Within DFT (PBEsol), rhombohedral Cd3Zn2SeTe4(11-20) surface (#160) (6.6 Å film) is found to have an EA of 3.77 eV.
cubic Cs2KInCl6(110) surface (#225) (7.7 Å film) was studied in r2SCAN meta-GGA, where its specific surface energy equals 0.18 J/m^2.